crystal, theory, minimum adsorbate–surface C–Ru distance [angstrom], max. C-C bond length (adsorbate) [angstrom]
CCHCHCCHCC/Ru(10-15), rev-vdW-DF2, 1.98, 1.45